compound & symmetry & case & theory & remark & result & lab value \\
\hline
ordered Cd0.1Zn0.9 & Amm2 & (001) plane strained biaxially by +1.5% & r²SCAN & - & lattice parameter a 4.511 Å; unit-cell edge length b 2.818 Å; lattice parameter c 23.84 Å; ρ 7.679 g cm⁻³; ⟨dNN⟩ 2.701 Å; shortest Zn–neighbor distance in the first coordination shell 2.674 Å & - \\
Cd2Tl2Cl3I3 & P-4m2 & - & WC & - & reciprocal of the direction-averaged inverse hole effective mass 0.496 mₑ & - \\
Pb2CGe & P3m1 & - & PBE+D3(BJ) & doubtful: it includes the strain energy of another functional's geometry & enthalpy of formation 1.01 eV atom⁻¹ & - \\
In3GaO6 & R3 & - & GGA-PBE & - & enthalpy of formation -1.54 eV atom⁻¹ & - \\
ordered Si1.5Ge0.5C & Imm2 & - & GGA-PBE & - & density of states N(E) averaged over approximately EF ± 0.2 eV 0.132 states/eV per atom & - \\
Hg3SO6 & P3121 & +2.4% biaxial strain in (0001), no Poisson relaxation & rev-vdW-DF2 & doubtful: the gap is so narrow that the bands may be inverted & reciprocal of the direction-averaged inverse hole effective mass 1.818 mₑ & - \\
CuAgCo & P3m1 & - & r²SCAN & doubtful: it includes the strain energy of another functional's geometry & enthalpy of formation 0.27 eV atom⁻¹ & - \\
TaBe12 & I4/mmm & - & GGA-PBE & - & enthalpy of formation -0.15 eV atom⁻¹ & - \\
GaIn3Se3S & P3m1 & (0001) plane strained biaxially by +1% & HSE & - & calculated band gap 1.04 eV & - \\
ordered Sn0.5Ge0.25Si0.25 & P3m1 & - & GGA-PBE & doubtful & elastic constant C44 25.65 GPa; VRH Poisson's ratio 0.234; Vickers hardness (empirical model) 4.849 GPa; longitudinal sound velocity vl (polycrystalline) 4.360 km/s; speed of sound (shear waves, polycrystal) 2.571 km/s; Debye temperature from elastic constants 276.4 K & - \\
YScTa2O8 & P2 & -1.6% uniaxial strain along [010] & GGA-PBEsol & - & lattice parameter a 4.991 Å; unit-cell edge length b 5.560 Å; lattice parameter c 5.180 Å; ρ 7.222 g cm⁻³; ⟨dNN⟩ 1.964 Å; shortest Y–neighbor distance in the first coordination shell 2.187 Å & - \\
InBiSb2Te6 & - & 2D slab, biaxial strain ε∥ = -1.2% & GGA-PBEsol & doubtful & calculated direct band gap 0.733 eV & - \\
GePbCSn & R3m & - & r2SCAN+rVV10 & - & density of states N(E) averaged over approximately EF ± 0.2 eV 0.190 states/eV per atom; Fermi velocity averaged over the Fermi surface 4.822 10⁵ m/s & - \\
Tl6SiGeF14 & Cmmm & - & GGA-PBEsol & doubtful & reciprocal of the direction-averaged inverse hole effective mass 1.173 mₑ & - \\
Mo2WTaS8 & Imm2 & (010) plane strained biaxially by +3.6% & PBE+D3(BJ) & - & volume 18.8 A^3/atom & - \\
SnTiCd2O6 & R3 & (0001) plane strained biaxially by +2% & GGA-PBEsol & - & volume 12.7 A^3/atom & - \\
ordered Sn0.5Ge0.5O & P4mm & - & rev-vdW-DF2 & - & volume 16.0 A^3/atom & - \\
Nb2Hg2O7 pyrochlore & - & (001) plane strained biaxially by -0.5% & MACE-MPA-0 (machine-learned potential) & - & strain energy per atom 0.439 meV atom⁻¹; mean in-plane stress σ∥ (positive = tensile) -1.038 GPa & - \\
akimotoite (magnesium metasilicate) & R-3 & - & r²SCAN & - & calculated direct band gap 7.069 eV & MgSiO3 (enstatite, Pbca): band gap = 8.8 eV (300 K, normal-incidence specular reflectance) \\
Na4PNF2 & P3m1 & - & GGA-PBE & - & lattice parameter a 3.803 Å; lattice parameter c 10.84 Å; ρ 2.141 g cm⁻³; ⟨dNN⟩ 2.219 Å; shortest Na–neighbor distance in the first coordination shell 2.198 Å; longest Na bond length in the first coordination shell 2.614 Å & - \\
Pd7IrGe2Si6 & Pm & - & GGA-PBE & - & volume 15.3 A^3/atom & - \\
Sb3TeSe2 & P-3m1 & - & HSE & doubtful: the gap is so narrow that the bands may be crossed or inverted & calculated band gap 0.09 eV & - \\
MgSn2Cd3O6 & P4mm & - & vdW-DF-cx & doubtful: it includes the strain energy of another functional's geometry & enthalpy of formation -1.30 eV atom⁻¹ & - \\
LaYSc2O6 & P-6m2 & +2% uniaxial strain along [1-100] & PET-OMAD-S (machine-learned potential) & - & volume 14.3 A^3/atom & - \\